Compound	Space group	System	Theory	Remark	Solution energy (without zero-point energy) [eV]	Solution energy (with zero-point energy) [eV]
Ru	P63/mmc	interstitial O, most stable site, O next to 4 Ru, O taken from O2 gas	r²SCAN	this method missed its lab check on heats of solution	1.15	1.23